- amorphous InGaZnO4 with 6.9 OH/nm², reaction OH* + BuSH → SBu* + H2O (BuSH = butanethiol), 1.16 nm² surface unit cell, gas-phase pressure of 10 Pa: transition-state theory on optB88-vdW//r2SCAN+rVV10 (remark: r2SCAN+rVV10 missed its lab check on sticking probabilities; one patch of a glass that a learned potential made; the slab has a lower form) Arrhenius activation energy of the surface reaction starting from the adsorbed state at 250 °C 0.28 eV, log10[k(250 °C)/s⁻¹] for the adsorbed precursor state reacting 9.9, log10 of the reactive sticking probability at 250 °C -0.2
- isolated neutral Ge–Pd atom pair, lowest-energy state found, classical scattering from the repulsive branch, Ge incident on Pd at rest, as a function of laboratory energy: scalar-relativistic r2SCAN (remark: not checked against measurements) elastic stopping cross section at 168 eV 352 eV Å², elastic stopping cross section at 505 eV 687 eV Å², elastic stopping cross section at 1682 eV 1240 eV Å², elastic stopping cross section at 5047 eV 1990 eV Å²
- bond scission step Si(CH3)(OC(CF3)(CHC(CF3)(O)))(a) → SiOC(CF3)(CHC(CF3)(O))(a) + CH3(a) on the Ir(111) facet: r2SCAN+rVV10//rev-vdW-DF2 (remark: the same calculation in rev-vdW-DF2 missed its lab check) forward activation barrier from the adsorbed reactant 1.27 eV
- H adsorbed on clean Cu(100), coverage 3.9 nm⁻², removal of one surface atom as Cu(g), A = 1.01 nm² per surface cell: rev-vdW-DF2//r2SCAN+rVV10 (remark: not checked against measurements; an upper bound) removal energy at the easiest site found, with any ligands taken from the surface 3.79 eV
- gas-phase reaction SiH3(NiPr2) → SiH2(NiPr2) + H: PBE0-D3(BJ) bond dissociation enthalpy, ΔH_298 350.3 kJ/mol, reaction entropy at 298 K and 1 bar 114 J/(mol K)
- decomposition of surface-bound H2 to 2 surface-bound hydrogen atoms on Ru(10-15) already carrying 11.8 O per nm², lateral cell area: 1.35 nm²: rev-vdW-DF2 (remark: this method missed its lab check on clean surfaces' barriers; the search may have missed a lower arrangement of the layer; no saddle, and the path may rise further) barrier along the proposed path, relative to the adsorbed reactant 0.10 eV, maximum energy along the proposed path relative to the separately adsorbed products 0.01 eV, maximum energy along the proposed reaction path, relative to the gas-phase reactant -0.24 eV
- monoclinic HfO2(010) between TiN(001) electrodes with 7.5 more O per nm², O atom (bonded to 3 Hf at 2.00 to 2.12 Å; 4.4 Å into the monoclinic HfO2(010) from the electrode's outer plane) in a stack: r²SCAN (remark: one small model of the interface) ground-state net Bader charge on the oxygen atom -1.33 e, number of screening electrons drawn onto the core-hole atom in states within roughly 1 eV of the Fermi energy 0.00
- CoSi2 (space group #225), free-standing (111) slab, 1.12 nm thick,, 11 atomic planes, both surfaces truncated at the Si plane 1.53 Å above the next Si plane: RPBE on rescaled r2SCAN geometries (remark: not checked against measurements) per-atom excess energy E_exc vs. bulk (0 K, extra atoms vs. diamond Si) 0.240 eV per atom, surface energy per nominal area at 0 K (excess atoms referenced to diamond-cubic Si) 1.68 J/m^2
- gas-phase dissociative electron attachment e⁻ + pyrrolidine → C4H8N (SMILES [CH]1CCCN1) + H⁻: B2GP-PLYP-D3(BJ)//ωB97X-D3(BJ) (remark: not checked against measurements) thermodynamic energy threshold E_thr at 0 K 3.21 eV
- Mo_Hf in free-standing monolayer 1T-HfSe2: HSE (remark: depends on the cell's size; such values missed their lab check) (+2/0) transition level above the valence band -0.37 eV, (+2/0) transition level below the conduction band 1.73 eV, defect level ε(+2/0) with respect to the vacuum level -6.50 eV
- gaseous SeH(CF3)⁻, doublet, anion of: hydrido(trifluoromethyl)selenium: ωB97X-D3(BJ) net Hirshfeld charge on the Se atom -0.51 e, net Hirshfeld charge on the H atom -0.01 e, sum of Hirshfeld atomic charges over the CF3 group -0.48 e, Hirshfeld spin population on the Se atom 0.49, Hirshfeld spin population on the H atom 0.01, Hirshfeld ρ_spin(CF3) 0.49
- tetragonal (P42/nmc) Hf0.5Zr0.5O2 with uncompensated vacancies on 1.56% of the O sites, clamped to the polar phase's (111) plane at -2% biaxial strain, in its own lowest orientation, one quasi-random Hf16Zr16O63 cell: DFT-LDA (remark: not checked against measurements; the tetragonal cell is distorted, and is tetragonal only on average) calculated electronic band gap (counting any defect levels) 1.15 eV